Computed values

| Crystal | Symmetry | Case | Theory | Defect's formation energy in mid-gap, under the growth that favours it [eV] |
|---|---|---|---|---|
| rhombohedral Ge$_2$O$_3$ | R$\bar{3}$ | N at the O position (N$_\text{O}$) | the study of a defect (r2SCAN+rVV10, against HSE06's band edges, with one trapped carrier's self-interaction removed) | 1.11 |
| monoclinic Cd$_3$Se$_2$S | Cc | As at the Se position (As$_\text{Se}$) | the study of a defect (r2SCAN+rVV10, against HSE06's band edges, with one trapped carrier's self-interaction removed) | 1.02 |
| tetragonal AgCu$_3$I$_4$ (silver copper iodide) | I$\bar{4}$2m | H interstitial (H$_\text{i}$) | the study of a defect (r2SCAN, against HSE06's band edges) | 1.37 |
| orthorhombic GaSiAs | Cmc2$_1$ | H interstitial (H$_\text{i}$) | the study of a defect (r2SCAN+rVV10, against HSE06's band edges) | 1.70 |
| Al2Te2S | Imm2 | Zn on Al's site | the study of a defect (r2SCAN+rVV10, against HSE06's band edges, with one trapped carrier's self-interaction removed) | 0.65 |
| rhombohedral Li$_2$SrSn$_2$Te$_4$ (lithium strontium tin telluride) | R$\bar{3}$m | H interstitial (H$_\text{i}$) | the study of a defect (r2SCAN, against HSE06's band edges) | 1.46 |
| T2-MgAl$_2$C$_2$ | - | B at the C position (B$_\text{C}$) | the study of a defect (r2SCAN+rVV10, against HSE06's band edges) | 1.09 |
| triclinic CuZn$_{10}$Ga$_3$Al$_4$TaV$_5$N$_{24}$ | P1 | Li at the Zn position (Li$_\text{Zn}$) | the study of a defect (r2SCAN, against HSE06's band edges, with one trapped carrier's self-interaction removed) | 0.55 |
| orthorhombic GaBAs$_2$ | Pna2$_1$ | H interstitial (H$_\text{i}$) | the study of a defect (r2SCAN, against HSE06's band edges) | 1.77 |
| triclinic LiHgZn$_2$AlS$_5$ | P1 | P at the S position (P$_\text{S}$) | the study of a defect (r2SCAN+rVV10, against HSE06's band edges, with one trapped carrier's self-interaction removed) | 1.40 |
| rhombohedral Ge$_3$Ir$_2$Te$_3$ | R$\bar{3}$ | H interstitial (H$_\text{i}$) | the study of a defect (r2SCAN+rVV10, against HSE06's band edges) | 1.06 |
| CdInAlGeP4 | I-4 | Si on Al's site | the study of a defect (r2SCAN, against HSE06's band edges) | 0.01 |
| Zn2InGaAl2Sn2N8 | Pc | Zn on Ga's site | the study of a defect (r2SCAN+rVV10, against HSE06's band edges, with one trapped carrier's self-interaction removed) | 1.16 |
| CuI | P-3m1 | interstitial H | the study of a defect (r2SCAN+rVV10, against HSE06's band edges) | 1.69 |
| trigonal Be$_3$AlAsTe$_3$ | P3m1 | H interstitial (H$_\text{i}$) | the study of a defect (r2SCAN+rVV10, against HSE06's band edges) | 1.39 |
| monoclinic Tl$_3$CdBr$_2$Cl$_3$ | C2/m | S at the Cl position (S$_\text{Cl}$) | the study of a defect (r2SCAN+rVV10, against HSE06's band edges, with one trapped carrier's self-interaction removed) | -0.19 |